Simulation summary

Sr7Cu4Tc6O21 (space group C2/m)
functional: r2SCAN+U
average volume per atom: 12.8 Å3/atom

Co3Ni3Cu (space group R-3m)
functional: r2SCAN
density: 9.22 g cm⁻³
decomposition energy (negative if stable): 18 meV per atom
energy of cohesion: 4.58 eV/atom
D(E_F): 0.68 per eV per atom